DFT results

[DFT (r2SCAN)] Ba3SeO6 [R-3, no. 148]: calculated density = 6.15 g cm⁻³, energy relative to the most stable decomposition products = 2 meV per atom, cohesive energy = 4.79 eV/atom
[DFT (r2SCAN)] FeRu [Pm-3m]: calculated density = 10.04 g cm⁻³, energy relative to the most stable decomposition products = 55 meV per atom, cohesive energy = 5.43 eV/atom, density of states at the Fermi energy = 0.71 per eV per atom
[DFT (r2SCAN)] CaMg7Si4 [P-43m]: calculated density = 2.00 g cm⁻³, cohesive energy = 2.95 eV/atom
[r2SCAN+rVV10] Y2C3Sb [Pc, no. 7]: calculated density = 5.15 g cm⁻³, energy relative to the most stable decomposition products = 80 meV per atom, cohesive energy = 6.37 eV/atom, density of states at the Fermi energy = 0.23 per eV per atom
[DFT (r2SCAN)] Cu25Al7 [Fm-3m, no. 225]: calculated density = 7.68 g cm⁻³, cohesive energy = 3.98 eV/atom, density of states at the Fermi energy = 0.287 per eV per atom
[DFT (r2SCAN)] CaLa2IrO6 [P21/c]: calculated density = 7.32 g cm⁻³, energy relative to the most stable decomposition products = 15 meV per atom, cohesive energy = 6.21 eV/atom
[r2SCAN+U] CuMgCoO3 [Cm, no. 8]: calculated density = 5.58 g cm⁻³, energy relative to the most stable decomposition products = 42 meV per atom
[DFT (PBEsol)] Nb4Mn6ZnGa [P-3m1, no. 164]: calculated density = 8.79 g cm⁻³, energy relative to the most stable decomposition products = 44 meV per atom, density of states at the Fermi energy = 1.28 per eV per atom
[r2SCAN+U+rVV10] V2MoO7 [P21/c, no. 14]: calculated density = 4.91 g cm⁻³, energy relative to the most stable decomposition products = 19 meV per atom
[r2SCAN+rVV10] TiCu4As2P2 [R-3m, no. 166]: calculated density = 6.08 g cm⁻³, energy relative to the most stable decomposition products = 40 meV per atom, density of states at the Fermi energy = 0.28 per eV per atom
[DFT (r2SCAN)] TaMo2C2 [R-3m]: calculated density = 11.03 g cm⁻³, energy relative to the most stable decomposition products = 66 meV per atom, cohesive energy = 7.18 eV/atom, density of states at the Fermi energy = 0.44 per eV per atom
[DFT (PBEsol)] Hf2Ni9Sn [P4/mmm, no. 123]: calculated density = 11.17 g cm⁻³, energy relative to the most stable decomposition products = 5 meV per atom, density of states at the Fermi energy = 0.15 per eV per atom